Calculated properties

Compound; Symmetry; System; Functional; Remark; Result
RhCa3; Pnma, orthorhombic; (100) facet, slab thickness = 7.6 Å; r2SCAN; doubtful; density of states within about 0.2 eV of the Fermi level 0.650 states/eV per atom
Zn2Pd8Sb; C2/m, monoclinic; (110) facet, slab thickness = 3.9 Å; r2SCAN+SOC; doubtful; density of states within about 0.2 eV of the Fermi level 0.483 states/eV per atom
Sn2AgRh2; P4/mbm, tetragonal; (100) facet, slab thickness = 11.3 Å; BEEF-vdW; -; density of states within about 0.2 eV of the Fermi level 0.563 states/eV per atom
Ga2Au2HfBa; P-6m2, hexagonal; (11-20) facet, slab thickness = 6.7 Å; HSE06; -; density of states within about 0.2 eV of the Fermi level 0.369 states/eV per atom
GaNi2La2; Cmmm, orthorhombic; -; r2SCAN-L; -; density of states within about 0.2 eV of the Fermi level 0.705 states/eV per atom
SnFe3; Pm-3m, cubic; (111) facet, slab thickness = 6.5 Å; PBEsol; doubtful; "density of states within about 0.2 eV of the Fermi level 0.673 states/eV per atom; spin polarisation near the Fermi level -49.59 %"
MgTaGe; -; (001) film, about 14 Å thick (on the ordered crystal's own axes), with Al for the outermost Mg; PBEsol; -; density of states within about 0.2 eV of the Fermi level 0.494 states/eV per atom
Ti5Sb; Cmmm, orthorhombic; -; r2SCAN+SOC; -; density of states within about 0.2 eV of the Fermi level 1.074 states/eV per atom